crystal & space group & system & theory & density of states within about 0.4 eV of the Fermi level [states/eV per atom] \\
\hline
ordered PtSi0.25Ge0.75 & Pm, No. 6 & neutral vacancy on the platinum sublattice (V(Pt)) (site 1 of 4), 32-atom cell & DFT (PBE) & 0.271 \\
Mg3Au & P63/mmc & Ga substituting for Au, 1 in 8 & DFT (PBE) & 0.282 \\